## a free-standing (110) film of 4 cation layers cut from rutile (P42/mnm) GeO2, 2×1 cell, with 1 × (O replaced by 2 F) on each face per 36 Å² cell
r2SCAN+rVV10 results
remark: the same calculation in HSE06 missed its lab check; the k-mesh can miss a band edge
ionisation potential from the bulk valence band maximum averaged over the two faces: 9.12 eV

## a free-standing (110) film of 6 cation layers cut from rutile (P42/mnm) SnO2, 2×1 cell, bare, doped with 1 Ge for Sn per 43 Å² cell, dopants in the second cation layer
r2SCAN+rVV10 results
remark: not checked against measurements; the k-mesh can miss a band edge
E_vac − E_VBM at the surface closest to the dopants: 7.84 eV
ionization energy at the surface far from the dopants: 7.76 eV
surface electron affinity on the side of the slab closer to the dopants: 6.54 eV
electron affinity χ on the far side of the film: 6.45 eV
calculated band gap (counting any surface states): 1.30 eV